The reaction C2H5O* → C2H5* + O* at a full inhibitor layer of ethanol (bound by EtOH → C2H5O* + ½ H2; 6.7 per nm²) on TiN(100) (clean surface) (1.78 nm² supercell) was studied in transition-state theory on rev-vdW-DF2//r2SCAN+rVV10 (remark: r2SCAN+rVV10 missed its lab check on layers' densities and losses; with estimated vibrations), where its Arrhenius activation energy Ea,f of the forward step, T = 250 °C equals 1.94 eV, its 250 °C rate constant in the forward direction, as log10(k/s⁻¹) equals -4.8 and its log10 of the one-way (forward) rate per site in s⁻¹ at 250 °C, with no reverse reaction equals -4.8.
Within transition-state theory on optB88-vdW//r2SCAN+rVV10, the reaction C6H17N2Si* → CH2* + C5H15N2Si* at a full inhibitor layer of bis(dimethylamino)dimethylsilane (bound by SiMe2(NMe2)2 → SiC6H17N2* + ½ H2; 2.0 per nm²) on Mo (110), bare (1.54 nm² supercell) (remark: r2SCAN+rVV10 missed its lab check on layers' densities and losses; with estimated vibrations) is found to have an Arrhenius activation energy Ea,f of the forward step, T = 250 °C of 0.26 eV, a 250 °C rate constant in the forward direction, as log10(k/s⁻¹) of 10.3 and a log10 of the one-way (forward) rate per site in s⁻¹ at 250 °C, with no reverse reaction of 10.3.
The reaction C3H4F3S* → C3H4F3* + S* at a full inhibitor layer of CF3C2H4SH (bound by CF3C2H4SH → C3H4SF3* + ½ H2; 5.7 per nm²) on Ru (0001), bare (1.57 nm² supercell) was studied in transition-state theory on optB88-vdW//r2SCAN+rVV10 (remark: r2SCAN+rVV10 missed its lab check on layers' densities and losses; with estimated vibrations), where its Arrhenius activation energy Ea,f of the forward step, T = 250 °C equals 0.76 eV, its 250 °C rate constant in the forward direction, as log10(k/s⁻¹) equals 5.8 and its log10 of the one-way (forward) rate per site in s⁻¹ at 250 °C, with no reverse reaction equals 5.8.
Within transition-state theory on HSE06-D3(BJ)//r2SCAN+rVV10, the reaction C2H5O* → C2H4O + H* at a full inhibitor layer of ethanol (bound by EtOH + OH* → C2H5O* + H2O; 5.7 per nm²) on wz-CoO(0001) with 5.7 bridging OH nm⁻², as a model of the native oxide on cobalt (1.40 nm² supercell) (remark: r2SCAN+rVV10 missed its lab check on layers' densities and losses; an unconfirmed saddle; the saddle may be that of another motion; with estimated vibrations) is found to have an Arrhenius activation energy Ea,f of the forward step, T = 250 °C of 1.30 eV, a 250 °C rate constant in the forward direction, as log10(k/s⁻¹) of 0.9 and a decadic logarithm of the reverse reaction rate constant, k in s⁻¹, at 250 °C of 11.1.
The reaction C7H18NSi* → CH2* + C6H16NSi* at a full inhibitor layer of (diethylamino)trimethylsilane (bound by SiMe3(NEt2) → SiC7H18N* + ½ H2; 2.0 per nm²) on W (110), bare (1.48 nm² supercell) was studied in transition-state theory on r2SCAN+rVV10 (remark: this method missed its lab check on layers' densities and losses; with estimated vibrations), where its Arrhenius activation energy Ea,f of the forward step, T = 250 °C equals 0.14 eV, its log10 A_fwd (pre-exponential in s⁻¹, T = 250 °C) equals 12.6, its 250 °C rate constant in the forward direction, as log10(k/s⁻¹) equals 11.3 and its log10 of the one-way (forward) rate per site in s⁻¹ at 250 °C, with no reverse reaction equals 11.3.
The reaction FC6H4NH2* → FC6H4NH2 at a full inhibitor layer of FC6H4NH2 (bound by FC6H4NH2 + OH* → C6H5NF* + H2O; 3.3 per nm²) on amorphous HfO2 with 6.7×10¹⁴ OH/cm² (1.19 nm² supercell) was studied in transition-state theory on HSE06-D3(BJ)//r2SCAN+rVV10 (remark: r2SCAN+rVV10 missed its lab check on layers' densities and losses; one patch of a glass that a learned potential made; the saddle may be that of another motion), where its Arrhenius activation energy Ea,f of the forward step, T = 250 °C equals 0.40 eV, its 250 °C rate constant in the forward direction, as log10(k/s⁻¹) equals 9.5 and its decadic logarithm of the reverse reaction rate constant, k in s⁻¹, at 250 °C equals 9.3.